r2SCAN run on YVO4 (I41/a), on the lattice of ScVO4 finished: mean distance to the closest neighbouring atom = 1.793 Å, average Y-site bond length (8 nearest neighbors) = 2.257 Å
PET-OMat-S (machine-learned potential) run on Al3AgNi2 (No. 123) finished: lowest zone-center optical phonon frequency (negative if imaginary) = 73.80 cm-1
r2SCAN+D3(BJ)-ATM run on LiNbO3-type TiZnO3 (No. 161) finished: V/N = 10.2 A^3/atom
HSE06 run on TlPt2Hf2Sb (No. 122), lattice fixed to that of Hf2Pt2AlSb finished: theoretical lowest direct bandgap = 1.158 eV